DFT results

Formula; Space group; Case; Functional; Density of states within about 0.4 eV of the Fermi level [states/eV per atom]
HfMn2; P63/mmc; +2% biaxial strain in the (11-20) plane; PW91; 1.225